Calculated properties

r2SCAN+U+rVV10 gives the (110) surface of MnTi2O4 (space group I41/a) a surface energy per unit area of 1.45 J m⁻².